First-principles data

compound	space group	method	mass that the first step gives off as Te [%]
bismuth tantalum telluride (Bi2Ta3Te5)	#217	r2SCAN+rVV10	4.0
yttrium indium telluride (YInTe2)	#166	r2SCAN+rVV10	13.9
ZnGaSbTe	#160	r2SCAN+rVV10	33.2